compound	symmetry	theory	hyperbolic bandwidth [eV]	absorptive part ε_2 of the interband dielectric function averaged from 800 to 2500 nm
TiMnAl2	P4/mmm	r2SCAN	0.00	31
Ag5Sb4	I4/mmm	r2SCAN	0.00	46
PdAu2Bi	Pmmn	r2SCAN	0.00	54
LaPtAl	Pbcm	r2SCAN	0.00	38
Ir2TiAl	I4/mmm	r2SCAN	1.28	3.9
Sc2Zn2Ga	Cmmm	r2SCAN	0.00	28
Y2RhZn2	C2/c	r2SCAN	0.00	41
CaLaAg3	Cmcm	r2SCAN	0.00	42